Computed values

CeTiN$_2$ in Pnma; DFT (r2SCAN) (remark: the magnetic order is undecided); lead of parallel spins over the best other order 1 meV per magnetic atom
GaAlGeSiAs$_2$ in P6$_3$mc; r²SCAN+rVV10; theoretical band gap 1.2 eV
DyNi4In in F-43m; DFT (r2SCAN); width of the hyperbolic range of photon energy 0.00 eV; chroma C* 5; lightness L* 76; redness a* 3; yellowness b* 4; least plasma energy over polarisations 3.26 eV
MgW$_2$C$_3$ in C2/m; DFT (r2SCAN); energy of formation 0.1 eV per atom